First-principles data

Q: What does r²SCAN give for monoclinic Li4Pt5O12 (P2/m)?
A: The O Bader charge is -0.96 e.

Task: estimate the r²SCAN result for monoclinic Li2PtO3 (lithium platinate) (C2/m).
Answer: O Bader charge -1.12 e

Task: estimate the r²SCAN result for orthorhombic Li2NiO2 (Immm).
Answer: O Bader charge -1.33 e

Q: What does r²SCAN give for hexagonal KLiMoO4 (lithium potassium molybdate) (P63)?
A: The O Bader charge is -1.12 e.